Crystal	Symmetry	Case	Functional	Result
NaSr2IrO6	P21/c	-	r²SCAN	largest atomic moment 0.74 μB; magnetisation 0.00 T; lead of parallel spins over the best other order -5 meV per magnetic atom
Mg2NiS2O6F8	C2/m	-	r2SCAN+rVV10	formation energy -2.19 eV/atom
Tl2CdO2	R-3m	-	r²SCAN	volume 19.2 Å³/atom
Ba2NbSi2	Ibam	-	r2SCAN+rVV10	largest atomic moment 0.60 μB; magnetisation 0.00 T; size of the spin polarisation at Fermi level 0.00 %; lead of parallel spins over the best other order -5 meV per magnetic atom
K2MgZnAs2	P-4m2	(001) surface	HSE06, as a correction to r2SCAN+rVV10	ionisation energy by HSE06 1.93 eV; electron affinity by HSE06 at the most stable face 0.41 eV
LiCu3S2	Pn-3m	-	DD-r2SCANH with spin-orbit coupling	excess of the least direct gap over the band gap by DD-r2SCANH 0.00 eV
Pt7Au3Se20	C2/m	NSP calculation	r2SCAN+rVV10	formation energy -0.28 eV/atom
Be2(BO3)F	R-3c	-	r²SCAN	bulk modulus 132 GPa
MnNi3Al4	Cmmm	neutral Mn vacancy	r²SCAN	change of the net moment by a vacancy 3.41 μB
HfCo2Si2	P4/nmm	-	r²SCAN	volume 13.1 Å³/atom
Ag2InGaTe2Se2 (001)	C2	-	r2SCAN+rVV10	surface energy 0.65 J/m2
Cs12Ag5BiCuTa5Te20Se4	F222	-	HSE	computed band gap 1.01 eV